{"formula": "AlHgRbSe₃", "sg": "P2₁/c, #14", "case": "(110)-oriented surface", "xc": "r2SCAN", "E_surf [J m-2]": 0.1}
{"formula": "ordered In₀.₈Ga₀.₂N", "sg": "I4̄, #82", "case": "(120)-oriented surface", "xc": "r2SCAN+rVV10", "E_surf [J m-2]": 1.8}
{"formula": "Bi₂O₆S", "sg": "C2/c, #15", "case": "(311̄)-oriented surface", "xc": "r2SCAN", "E_surf [J m-2]": 0.5}
{"formula": "nitryl fluoride", "sg": "C2/c, #15", "case": "(021)-oriented surface", "xc": "r2SCAN+rVV10", "E_surf [J m-2]": 0.1}
{"formula": "ZnCu₂BSe₃Br", "sg": "Pmn2₁, #31", "case": "(110)-oriented surface", "xc": "r2SCAN", "E_surf [J m-2]": 0.2}
{"formula": "Pt4HgZn3", "sg": "P4/nmm", "case": "(001) surface", "xc": "r2SCAN", "E_surf [J m-2]": 0.3}
{"formula": "CaNi3B", "sg": "Pm-3m", "case": "(211) surface", "xc": "r2SCAN", "E_surf [J m-2]": 1.5}
{"formula": "NbScYN₃", "sg": "P3m1, #156", "case": "(011̄2)-oriented surface", "xc": "r2SCAN", "E_surf [J m-2]": 1.3}
{"formula": "InFe₂CuSe₄", "sg": "I4̄2m, #121", "case": "(110)-oriented surface", "xc": "r2SCAN", "E_surf [J m-2]": 0.4}
{"formula": "CoCaO₃", "sg": "Pnma, #62", "case": "(001)-oriented surface", "xc": "r2SCAN", "E_surf [J m-2]": 0.9}
{"formula": "Al₁₁Ga₂CoSc", "sg": "P4mm, #99", "case": "(001)-oriented surface, spin-unpolarized", "xc": "PBEsol", "E_surf [J m-2]": 1.0}
{"formula": "YTcRu", "sg": "Amm2", "case": "(100) surface", "xc": "r2SCAN", "E_surf [J m-2]": 1.9}
{"formula": "Pb2ScSbO6", "sg": "R3", "case": "(0001) surface", "xc": "r2SCAN", "E_surf [J m-2]": 0.0}
{"formula": "W₄Ta₅B₂", "sg": "P4/mbm, #127", "case": "(113)-oriented surface", "xc": "r2SCAN", "E_surf [J m-2]": 3.3}
{"formula": "MoPb₃O₆", "sg": "Cmc2₁, #36", "case": "(110)-oriented surface", "xc": "r2SCAN", "E_surf [J m-2]": 0.1}
{"formula": "Gd₂Ba₂O₅", "sg": "P4mm, #99", "case": "(101)-oriented surface", "xc": "r2SCAN", "E_surf [J m-2]": 0.7}